Task: estimate the LC-ωPBE-D3(BJ)/SMD//B3LYP-D4 with no outer waters result for the aqueous conversion of [In(C9H6NO)(H2O)4]²⁺ (octahedral, singlet, ligand bound by 1 phenolic O and 1 ring N) to [In(C9H7NO)(OH)(H2O)4]²⁺ (octahedral, singlet, ligand bound by 1 phenolic O, protonated at ring N) (balanced by liquid water; ligand, in any protonation state: 8-hydroxyquinolinate) (remark: not checked against measurements; a structure keeps a stray imaginary mode).
Answer: standard Gibbs energy change (ΔG°, 25 °C) 34.4 kJ mol⁻¹

Q: What does HSE06 give for Hf1 Ru1 Si1 (No. 46) (r2SCAN cell and atomic positions, with b > a > c)?
A: The G/A (ballistic) across (001) is 0.134 ×10¹⁵ S/m², the G/A (ballistic) across (100) is 0.336 ×10¹⁵ S/m², the G/A (ballistic) across (010) is 0.0913 ×10¹⁵ S/m², the G/A (ballistic) across (110) is 0.296 ×10¹⁵ S/m², the G/A (ballistic) across (101) is 0.254 ×10¹⁵ S/m² and the G/A (ballistic) across (011) is 0.135 ×10¹⁵ S/m².

Task: estimate the B2GP-PLYP-D3(BJ)//ωB97X-D3(BJ) result for the gas-phase dissociative ionization e⁻ + InMe2(dmp) → InMe(dmp)⁺ + CH3 + 2 e⁻ (dmp: 3-dimethylaminopropyl) (remark: not checked against measurements).
Answer: thermochemical threshold E_th(0 K) 7.60 eV

Q: What does r2SCAN-D4//ωB97X-D3(BJ) give for the gas-phase electron-impact dissociative ionization IBr + e⁻ → I⁺ + Br + 2e⁻ (remark: not checked against measurements)?
A: The thermochemical threshold E_th(0 K) is 12.17 eV.

Q: What does PBE0-D3(BJ)//ωB97X-D3(BJ) give for the gas-phase dissociation GeO(OH)2 → Ge(OH)2 + O (remark: not checked against measurements)?
A: The bond strength (BDE, 0 K) is 3.39 eV.

Task: estimate the r2SCAN+rVV10//rev-vdW-DF2 result for the dissociation of H2O* into OH* and H* on Si-terminated hexagonal MoSi2(10-11) (remark: not checked against measurements).
Answer: reaction energy for separately adsorbed reactants and products -1.37 eV

Task: estimate the r2SCAN ΔSCF on HSE06+D3(BJ) geometries result for an O atom (bonded to 3 Al at 1.74 to 1.87 Å; 6.4 Å into the amorphous Al2O3 from the interface) in a stack of 1L MoS2 covered by amorphous Al2O3 (remark: atoms' shifts narrowly missed their lab check; one small model of the interface).
Answer: oxygen 1s binding energy minus its average over the interior of the amorphous Al2O3 layer 0.20 eV

Q: What does optB88-vdW//rev-vdW-DF2 give for the reaction RhCl(CO)2(a) → Rh(CO)2(a) + Cl(a) on RhSi(011) in the MnP structure with Si termination (axes b < a < c) (remark: the same calculation in rev-vdW-DF2 missed its lab check; it probably has a faster way to split)?
A: The energy barrier for the surface reaction from the adsorbed initial state is 0.09 eV and the E_TS − E(gas-phase reactant) is -3.36 eV.

Q: What does r2SCAN on r2SCAN+rVV10 geometries give for a vacancy on the O sublattice at the 180° ferroelectric domain wall on (010) in polar orthorhombic (Pca2₁) Hf0.5Zr0.5O2 (with tetragonal displacements inverted across the wall and no slip of the polar layers, giving local Pbca order, alternating cation planes normal to c, charge state +1, 4-fold coordinated oxygen site at (0.25, 0.25, 0.25) in reduced coordinates of the nonpolar parent, 53 Å² of wall per defect, wall motion taking oxygen across the cation plane) (remark: not checked against measurements)?
A: The ΔE‡ for motion of the undefected domain wall, same area of wall is 0.774 eV.

Q: What does rev-vdW-DF2 give for SiFI2* → SiFI* + I* on the Si-terminated NiSi2(111) surface (remark: not checked against measurements)?
A: The reaction energy for separately adsorbed reactants and products is -0.07 eV.

Task: estimate the optB88-vdW//r2SCAN+rVV10 result for an inhibitor layer of 1-hexyne (bound by BuCCH → C6H9* + ½ H2) on bare Ru(0001) (1.57 nm² cell) (remark: r2SCAN+rVV10 missed its lab check on layers' densities and losses).
Answer: reaction energy per additional molecule on increasing the coverage from 4.4 to 5.1 nm⁻² -1.75 eV, reaction energy per additional molecule on increasing the coverage from 5.1 to 5.7 nm⁻² -1.93 eV, reaction energy per additional molecule on increasing the coverage from 5.7 to 6.3 nm⁻² -1.53 eV and reaction energy per additional molecule on increasing the coverage from 6.3 to 7 nm⁻² 1.78 eV

Q: What does r2SCAN+rVV10 give for a C atom (bonded to 3 H and C; C-C 1.52 Å) of gaseous N,N'-di-tert-butylacetamidine (HtBu-amd) (gas phase, single molecule)?
A: The C-H bond length (min) is 1.08 Å and the C-H bond length (max) is 1.09 Å.